DFT-r2SCAN gives hexagonal Ni3MnHf2 (P6_3/mmc, No. 194) a volume of 14.1 Å³ per atom.